Compound & Space group & Theory & E_f [eV/atom] \\
\hline
RhCo2Ni & Pmm2 & GGA-PBE & 0.02 \\